With PBEsol, we obtain for W3Ti (space group C2/m, #12) a DOS within ~0.2 eV of EF of 0.681 states/eV per atom.

Calculations on WSiC2(11-20) surface (space group R3m, #160) (slab thickness = 9.3 Å) with PBEsol yield a DOS within ~0.2 eV of EF of 0.397 states/eV per atom.